Computed values

| compound | case | theory | remark | result |
|---|---|---|---|---|
| the reaction Ru(acac)2(CO)2* → Ru(CH3C(O)CHC(CH2)O)(acac)(CO)2* + H* on Ru(0001) precovered with 7.5 O per nm² | 1.59 nm² cell, acac: acetylacetonate | optB88-vdW//rev-vdW-DF2 | the same calculation in rev-vdW-DF2 missed its lab check on clean surfaces' barriers | activation barrier from the adsorbed reactant 0.19 eV; energy of the transition state less that on the clean surface, both relative to the gas 0.93 eV |
| the reaction AlCl2* → AlCl* + Cl* on Al-terminated D023-ZrAl3(110) | - | optB88-vdW//rev-vdW-DF2 | the same calculation in rev-vdW-DF2 missed its lab check | activation barrier from the adsorbed reactant 0.26 eV |
| the reaction CH3C* → CH3* + C* on Ir(100) | - | r2SCAN+rVV10//rev-vdW-DF2 | the same calculation in rev-vdW-DF2 missed its lab check | activation barrier from the adsorbed reactant 1.47 eV |
| the reaction CHCOH* → CHCO* + H* on Rh(100) | - | optB88-vdW//rev-vdW-DF2 | the same calculation in rev-vdW-DF2 missed its lab check | activation barrier from the adsorbed reactant 1.09 eV; energy of the transition state relative to the gas-phase reactant -2.79 eV |